Crystal	Case	Theory	Remark	lg(A/s⁻¹) for the forward reaction of the adsorbed reactant, T = 250 °C	log10 of the first-order rate constant for reaction of the adsorbed species, in s⁻¹, at 250 °C
methylated a-SiO₂ slab modeling SiOCH, bearing 2.8 Si-CH₃ groups and 1.4 OH groups per nm²	reaction O-[C4H12NSi]* + Ru(dmpd)2 → O-Ru(dmpd)* + [C4H12NSi]dmpd (Ru(dmpd)2 = bis(2,4-dimethylpentadienyl)ruthenium) at a full inhibitor layer of bis(dimethylamino)dimethylsilane (bound by SiMe2(NMe2)2 + H* → SiC4H12N* + C2H7N; 0.7 per nm²), surface cell area 1.45 nm², p = 10 Pa	transition-state theory on r2SCAN+rVV10	not checked against measurements; from a constrained structure, not a true saddle; one patch of a glass that a learned potential made; the slab may have a lower form; with estimated vibrations	14.4	-31.1